{"compound": "LaRuIrGa2", "space_group": "I-4m2", "method": "MACE-MPA-0 (machine-learned potential)", "elastic stiffness coefficient c44 [GPa]": 32.62, "isotropic Poisson ratio (VRH)": 0.321, "polycrystalline longitudinal elastic wave velocity v_l [km s⁻¹]": 3.861, "polycrystalline transverse sound velocity [km s⁻¹]": 1.984, "Debye temperature derived from elastic moduli [K]": 246.4}
{"compound": "tetragonal AgAl3 intermetallic", "space_group": "P4/nmm, No. 129", "system": "(100) face, film thickness 5.7 Å", "method": "TM", "density of states within about 0.2 eV of the Fermi energy [states/eV per atom]": 0.350}
{"compound": "tetragonal FeAu4 intermetallic", "space_group": "I4/mmm, No. 139", "system": "(101) face, film thickness 8.4 Å", "method": "DFT-PBEsol", "surface energy [J m-2]": 1.38}
{"compound": "Sc4IrCu2Al", "space_group": "R-3m", "system": "(10-10) surface, 4.0 Å film", "method": "DFT (LDA)", "vacuum work function [eV]": 2.86}
{"compound": "platinum zinc germanide Pt2ZnGe2", "system": "film with its surfaces parallel to the (11-20) planes, about 9 Å thick, orientation given in the ordered crystal's axes, with palladium in place of the outermost platinum", "method": "DFT-PBEsol", "density of states within about 0.2 eV of the Fermi energy [states/eV per atom]": 0.344}
{"compound": "tetragonal yttrium zirconium nitride Y4ZrN5", "space_group": "I4/m, No. 87", "method": "DFT-r2SCAN", "density of states within about 0.4 eV of the Fermi energy [states/eV per atom]": 0.144}
{"compound": "tetragonal Sc4Ge2O", "space_group": "I4/mmm, No. 139", "method": "DFT-r2SCAN", "atomic volume [Å³/atom]": 18.1}
{"compound": "hexagonal perovskite Ba5Nb4O15", "method": "r2SCAN+rVV10", "remark": "doubtful: it includes the strain energy of another functional's geometry", "E_form [eV/atom]": -3.22}
{"compound": "hexagonal ruthenium oxide RuO3", "space_group": "P6_322, No. 182", "system": "Cl atom occupying an O lattice site, 1/18 substitution", "method": "PBEsol+DMFT", "max. long-lived d moment (PM state) [μB]": 0.187, "max. instantaneous d moment [μB]": 1.688}
{"compound": "orthorhombic Ba3Rh intermetallic", "space_group": "Cmcm, No. 63", "system": "(110) face, film thickness 12.2 Å", "method": "AM05", "vacuum work function [eV]": 0.80}
{"compound": "tetragonal NbPt6In intermetallic", "space_group": "P4/mmm, No. 123", "method": "DFT-r2SCAN", "cell length a [Å]": 3.995, "c lattice constant [Å]": 7.987}
{"compound": "monoclinic Bi3SbGa2Te9", "space_group": "Cm, No. 8", "system": "2D sheet, 1 ML", "method": "DFT-r2SCAN", "remark": "doubtful", "ionisation energy [eV]": 5.10}
{"compound": "monoclinic copper niobium selenide CuNb2Se6", "space_group": "C2/m, No. 12", "system": "2D sheet, 1 ML", "method": "optB88-vdW", "density of states within about 0.2 eV of the Fermi energy [states/eV per atom]": 0.373}
{"compound": "monoclinic W2Mo7Pt3 intermetallic", "space_group": "Pm, No. 6", "system": "Ta atom occupying a W lattice site (site 2 of 2), 1/4 substitution", "method": "DFT-r2SCAN", "ΔE_sub [eV]": -0.55}
{"compound": "monoclinic SrTeO4", "space_group": "P2/c, No. 13", "system": "(010) face, film thickness 6.0 Å", "method": "PBEsol+D3", "calculated direct gap E_g,dir [eV]": 2.034}
{"compound": "MgCoF5", "space_group": "C2/c", "system": "neutral Mg vacancy, 28-atom cell, from the pure elements", "method": "DFT-r2SCAN", "remark": "not the ground state; doubtful", "energy of formation [eV]": 10.98}
{"compound": "monoclinic hafnium zirconium tin sulfide Hf2ZrSn2S10", "space_group": "Cm, No. 8", "system": "2D sheet, 2 ML", "method": "GAM", "ionisation energy [eV]": 6.66}
{"compound": "monoclinic molybdenum boride MoB", "space_group": "C2/c, No. 15", "system": "Co atom occupying a Mo lattice site, 1/14 substitution", "method": "DFT-PBEsol", "density of states within about 0.4 eV of the Fermi energy [states/eV per atom]": 0.462}
{"compound": "orthorhombic TaW3S4Se4", "space_group": "Imm2, No. 44", "system": "neutral Se on the S site (next to 1 Ta and 2 W), 24-atom supercell, referenced to the pure elements", "method": "rev-vdW-DF2", "remark": "doubtful: it includes the strain energy of another functional's geometry", "energy of formation [eV]": 0.75}
{"compound": "tetragonal TaW4 intermetallic", "space_group": "I4/m, No. 87", "system": "(100) face, film thickness 10.7 Å", "method": "DFT-PBEsol", "density of states within about 0.2 eV of the Fermi energy [states/eV per atom]": 0.760}
{"compound": "monoclinic gold mercury sulfide AuHgS", "space_group": "C2/m, No. 12", "method": "DFT-r2SCAN", "minimum nearest-neighbour distance [Å]": 2.310}
{"compound": "trigonal GaB2P2Sb", "space_group": "P3m1, No. 156", "system": "(11-20) face, film thickness 7.2 Å", "method": "DFT-PBEsol", "EA [eV]": 4.65}
{"compound": "tetragonal MnPd14Ga intermetallic", "space_group": "P4/mmm, No. 123", "system": "neutral Pd vacancy (site 5 of 5), 32-atom supercell, referenced to the pure elements", "method": "DFT-PBEsol", "energy of formation [eV]": 1.43}
{"compound": "monoclinic LiNO3", "space_group": "C2/c, No. 15", "method": "DFT-r2SCAN", "cell length a [Å]": 8.077, "unit-cell parameter b [Å]": 4.667, "c lattice constant [Å]": 5.635}
{"compound": "A15 Mo3Sn", "space_group": "Pm-3n, No. 223", "system": "Sc atom occupying a Mo lattice site, 1/24 substitution", "method": "DFT (LDA)", "density of states within about 0.4 eV of the Fermi energy [states/eV per atom]": 0.567}
{"compound": "Sb4TeSe5", "space_group": "Cm", "method": "rev-vdW-DF2", "E_form [eV/atom]": -0.25}
{"compound": "trigonal ordered Cd0.5Zn0.5Se0.875Te0.125", "space_group": "P3m1, No. 156", "system": "neutral Se vacancy (site 6 of 7), 48-atom supercell, referenced to the pure elements", "method": "DFT (LDA)", "remark": "doubtful: it includes the strain energy of another functional's geometry", "energy of formation [eV]": 3.70}
{"compound": "trigonal CoAuCuSn3 intermetallic", "space_group": "P-3m1, No. 164", "system": "Fe atom occupying a Cu lattice site, 1/6 substitution", "method": "DFT-r2SCAN", "remark": "doubtful", "density of states within about 0.4 eV of the Fermi energy [states/eV per atom]": 0.497, "spin polarization ratio near the Fermi energy [%]": -2.50, "net μ_spin per cell [μB]": 2.952, "maximum atom-resolved spin moment [μB]": 2.611}
{"compound": "K3NbSeTe3", "space_group": "R3m", "system": "neutral Te vacancy, 32-atom cell", "method": "DFT-r2SCAN", "average outward movement of the atoms coordinating the defect site [Å]": 0.411, "maximum atomic displacement in the host lattice [Å]": 0.416}
{"compound": "tetragonal MnFe2CoNi2 intermetallic", "space_group": "P4/mmm, No. 123", "system": "(110) face, film thickness 6.9 Å", "method": "DFT-PBEsol", "average distance from each atom to its closest neighbor [Å]": 2.438, "extent of the slab's atomic coordinates along the surface normal [Å]": 6.000, "minimum nearest-neighbour distance [Å]": 2.402}
{"compound": "MgPb3S4", "space_group": "R-3m", "method": "PET-MAD-S 1.6 (machine-learned potential)", "remark": "without LO-TO splitting", "highest optical phonon frequency at Γ [cm⁻¹]": 302}
{"compound": "trigonal Mo3S5Se", "space_group": "P3m1, No. 156", "system": "neutral Mo on the S site (site 3 of 5), calculated in a cell of 36 atoms", "method": "rVV10", "net μ_spin per cell [μB]": 2, "maximum atom-resolved spin moment [μB]": 1.681}